Simulation summary

normal-density amorphous SiO2 generated by bond switching, reaction Si-O + HBr → Si-Br + H-O of one molecule with one Si-O bond, one representative site, d(Si–O) = 1.6 Å, ∠Si–O–Si = 155°, attacked Si bound to 4 O, leaving O to 2 Si
functional: r2SCAN on r2SCAN+rVV10 geometries
remark: the same calculation in r2SCAN+rVV10 missed its lab check on reaction energies; the glass is a bond-switching model; the attacked bond doesn't fully break
reaction energy (from the free gas and the empty glass, negative if favourable): 1.76 eV

monoclinic HfO2 [P21/c], (Lu_Hf + W_Hf) complex, charge 0, spin 1/2, about C1 symmetry, nucleus: O with 1 W at 1.93 Å and 2 Hf at 2.15 to 2.17 Å, 1.93 Å from the atom with the most spin
functional: r2SCAN on HSE06 geometries
remark: the sign means little, as η is near 1
quadrupole coupling eQVzz/h of ¹⁷O: -2.38 MHz